PET-OMat-S (machine-learned potential) predicts that the yttrium iridium silicide YIr2Si2 (space group P4/nmm, No. 129) (uniaxial strain ε = -1.2% along [001]) has a total energy per atom referenced to zero strain of 1.270 meV atom⁻¹ and a uniaxial stress (tension positive) of -2.067 GPa. PET-MAD-S 1.6+D3(BJ) (machine-learned potential) gives BAl6P2As5 (space group Imm2, No. 44) (-0.5% equibiaxial strain in (001)) a total energy per atom referenced to zero strain of 0.423 meV atom⁻¹ and an average of the two in-plane principal stresses (tension taken as positive) of -0.668 GPa. MACE-MPA-0 (machine-learned potential) predicts that Y12AlSn3 intermetallic (space group P4/mmm, No. 123) (strained +1.12% in shear between [110] and [001]) has a total energy per atom referenced to zero strain of 0.426 meV atom⁻¹ and a τ of 0.426 GPa. PET-MAD-S 1.6+D3(BJ) (machine-learned potential) predicts that CaAt2 (space group P-3m1, No. 164) ((0001) biaxial strain, ε_∥ = +3%, ε_⊥ = 0) has a total energy per atom referenced to zero strain of 6.860 meV atom⁻¹ and an average of the two in-plane principal stresses (tension taken as positive) of 0.802 GPa. MACE-MPA-0+D3(BJ) (machine-learned potential) predicts that NaK2GeOF5 (space group I4mm, No. 107) (+2.25% equibiaxial strain in (110)) has a total energy per atom referenced to zero strain of 3.680 meV atom⁻¹ and an average of the two in-plane principal stresses (tension taken as positive) of 1.708 GPa. r²SCAN predicts that TiO2(B) (space group C2/m, No. 12) (uniaxial strain ε = +0.5% along [100]) has a total energy per atom referenced to zero strain of 0.158 meV atom⁻¹ and a uniaxial stress (tension positive) of 1.061 GPa. r²SCAN predicts that the iridium tungsten oxide IrWO4 (space group I41md, No. 109) (+1.6% strain along the [100] axis, no transverse cell relaxation) (remark: doubtful) has a total energy per atom referenced to zero strain of 3.804 meV atom⁻¹. EAM (force field) predicts that Co2Pt2Ni3 intermetallic (space group R-3m, No. 166) (-3.6% strain along the [1-100] axis, no transverse cell relaxation) has a total energy per atom referenced to zero strain of 14.82 meV atom⁻¹ and a uniaxial stress (tension positive) of -11.42 GPa.